First-principles data

DFT-HSE06 gives oxygen vacancy near the SiO₂/Ge(001) interface (d = 0.4 Å into Ge from interface 2, 2 bonded Ge neighbours) (remark: one site in one model; this method missed its lab check) an isotropic Ge-73 hyperfine coupling of the atom with the most spin (charge state -1) of -140.1 MHz.